{"formula": "hydroxylated monoclinic HfO2(-111), with 2.3 terminal OH and 2.3 bridging OH per nm²", "case": "C atom (bonded to 3 H and C; one of 2 alike) of intact adsorbed SiH3(NEt2), coverage 0.76 per nm²", "xc": "r²SCAN+rVV10", "bond length C-H [Å]": 1.09, "bond length C-C [Å]": 1.52, "height above the adsorbate-free surface's top heavy atom [Å]": 2.6}